Computed values

[DD-r2SCAN] zinc-blende SiGe in F-43m, interstitial Mn, an ordered alloy, in its lowest form at each charge (remark: not checked against measurements): isotropic principal value of the elastic dipole (positive if it expands the crystal) (charge +2, Fermi level at the valence band top) = 7.0 eV
[HSE06] Ge, Ru at a substitutional site, lowest-energy structure taken separately for each charge: isotropic principal value of the elastic dipole (positive if it expands the crystal) (charge 0) = -2.1 eV
[HSE06] cubic BN, F interstitial, lowest-energy state along the hop path (remark: depends on the cell's size; not checked against measurements): isotropic principal value of the elastic dipole (positive if it expands the crystal) (charge -1, Fermi level at the valence band top) = 29.3 eV
[PBEsol] Au, F interstitial, lowest-energy state along the hop path (remark: this method missed its lab check): isotropic principal value of the elastic dipole (positive if it expands the crystal) = 19.5 eV
[RPBE] Nb in Im-3m, In on Nb's site (remark: the same calculation in PBEsol missed its lab check): isotropic principal value of the elastic dipole (positive if it expands the crystal) = 3.6 eV
[r2SCAN] 4H-SiC in P63mc, Ge on Si's site, in its lowest form at each charge (remark: not checked against measurements): isotropic principal value of the elastic dipole (positive if it expands the crystal) (charge 0) = 4.2 eV
[RPBE] Mo, Ga at a substitutional site (remark: the same calculation in PBEsol missed its lab check): isotropic principal value of the elastic dipole (positive if it expands the crystal) = -1.5 eV
[HSE06] Si, Cd at a substitutional site, lowest-energy structure taken separately for each charge (remark: the spin is unsure): isotropic principal value of the elastic dipole (positive if it expands the crystal) (charge +1, Fermi level at the valence band top) = 7.1 eV
[RPBE] Rh, N interstitial, lowest-energy state along the hop path (remark: the same calculation in PBEsol missed its lab check): isotropic principal value of the elastic dipole (positive if it expands the crystal) = 13.1 eV
[PBEsol] Al, Ti at a substitutional site (remark: this method missed its lab check): isotropic principal value of the elastic dipole (positive if it expands the crystal) = -0.5 eV
[RPBE] fcc Ir in Fm-3m, Mo on Ir's site (remark: the same calculation in PBEsol missed its lab check): isotropic principal value of the elastic dipole (positive if it expands the crystal) = 1.8 eV
[PBEsol] CsCl-type RuAl, Be dopant on a Ru site (remark: not checked against measurements): isotropic principal value of the elastic dipole (positive if it expands the crystal) = -2.0 eV
[PBEsol] CaF2 in Fm-3m, #225, Cu interstitial, lowest-energy state along the hop path (remark: not checked against measurements): isotropic principal value of the elastic dipole (positive if it expands the crystal) (charge +1, Fermi level at the valence band top) = 4.5 eV
[PBEsol] Ag, B interstitial, lowest-energy state along the hop path (remark: this method missed its lab check): isotropic principal value of the elastic dipole (positive if it expands the crystal) = 7.8 eV
[PBEsol] TiN, O interstitial, lowest-energy state along the hop path (remark: not checked against measurements): isotropic principal value of the elastic dipole (positive if it expands the crystal) = 21.0 eV
[r2SCAN] cubic BAs, As antisite on the B site, lowest-energy structure taken separately for each charge (remark: not checked against measurements): isotropic principal value of the elastic dipole (positive if it expands the crystal) (charge 0) = 16.0 eV
[PBEsol] fluorite-type NiSi2, Pt dopant on a Ni site (remark: not checked against measurements): isotropic principal value of the elastic dipole (positive if it expands the crystal) = 9.1 eV
[r2SCAN] rock-salt TiC in Fm-3m, #225, Pt dopant on a Ti site (remark: not checked against measurements): isotropic principal value of the elastic dipole (positive if it expands the crystal) = 1.6 eV
[DD-r2SCAN] diamond (C), As at a substitutional site, lowest-energy structure taken separately for each charge: isotropic principal value of the elastic dipole (positive if it expands the crystal) (charge +1, Fermi level at the valence band top) = 32.0 eV
[PBEsol] B2 NiAl in Pm-3m, #221, Pt dopant on a Ni site (remark: not checked against measurements): isotropic principal value of the elastic dipole (positive if it expands the crystal) = 6.2 eV
[PBEsol] fcc Co, Sc at a substitutional site (remark: the same calculation in RPBE missed its lab check): isotropic principal value of the elastic dipole (positive if it expands the crystal) = 10.5 eV
[DD-r2SCAN] MgO in Fm-3m, F on O's site, in its lowest form at each charge (remark: not checked against measurements): isotropic principal value of the elastic dipole (positive if it expands the crystal) (charge +1, Fermi level at the valence band top) = 1.9 eV
[RPBE] Ni, Ag at a substitutional site (remark: this method missed its lab check): isotropic principal value of the elastic dipole (positive if it expands the crystal) = 8.1 eV
[r2SCAN] zinc-blende GaAs in F-43m, P on Ga's site, in its lowest form at each charge: isotropic principal value of the elastic dipole (positive if it expands the crystal) (charge +1, Fermi level at the valence band top) = 1.6 eV